With DFT-PBEsol, we obtain for GdFe3 (space group R-3m) a density of electronic states g(E) within roughly 0.4 eV on either side of the Fermi level of 1.218 states/eV per atom, a spin polarization near EF of -20.86 % and a maximum local spin moment of 6.821 Bohr magnetons.